Calculated properties

Within rev-vdW-DF2, CCC adsorbed on Ru(10-15) is found to have a shortest interfacial C–Ru bond, adsorbate C to surface Ru of 2.01 Å and a max. C-C bond length (adsorbate) of 1.39 Å.